DFT results

CoBeSbS₂ (Pca2₁) was studied in r2SCAN+rVV10, where its formation energy from the elements equals -0.66 eV per atom.

Mo2Zn3Ga (P63/mmc) was studied in r²SCAN, where its formation energy from the elements equals -0.05 eV per atom.